1. low quartz (silica), nearest-neighbor S$_{\mathrm{O}}$–Al$_{\mathrm{Si}}$ pair, charge -1, atom: S with 1 Si at 2.03 Å and 1 Al at 2.21 Å, part of the defect: PBEsol ΔSCF on r2SCAN geometries (remark: such values missed their lab check, which had only other elements) S 2p BE shift referenced to the sulfur-on-oxygen defect with charge 0 -1.73 eV
2. 2H-MoS2 (P63/mmc), C on S's site, 2H polytype, at the measured lattice, charge 0, atom: S with 3 Mo at 2.44 Å and 1 C at 2.54 Å, 2.5 Å from the defect: r2SCAN ΔSCF (remark: such values missed their lab check, which had only other elements) S 2p core-level shift relative to the perfect crystal -0.10 eV, S 2p BE shift due to initial-state effects, relative to the perfect lattice 0.07 eV, final-state term of the S 2p CLS (referenced to the defect-free bulk) -0.17 eV